Simulation summary

SrAgBi [R3̄m] / DFT (r2SCAN) / theoretical band gap Eg 0.0 eV
AuCoS2 [P63/mmc] / HSEsol / theoretical band gap Eg 1.1 eV
PbCrO₄ (lead chromate) [I4₁/a] / DD-RSH-CAM / theoretical band gap Eg 3.6 eV; vs observed: PbCrO4 (P21/c): band gap 2.3 eV
TlI₃ (thallium(I) triiodide) [Pnma], (001) facet, 14.4 Å thick film / HSE12 / theoretical band gap Eg 2.9 eV
CaAgGa₄ [C2/m] / r2SCAN+D3(BJ)-ATM / theoretical band gap Eg 0.0 eV
SrCaSi(110) slab [F4̄3m], 10.4 Å thick film / GW (G0W0 from r2SCAN) / theoretical band gap Eg 1.1 eV
Ti4FeRh [P4/mmm] / vdW-DF2 / theoretical band gap Eg 0.0 eV
Rb₂Na₂Pb₄SbAs₃ [Cm] / DFT (r2SCAN) / theoretical band gap Eg 0.5 eV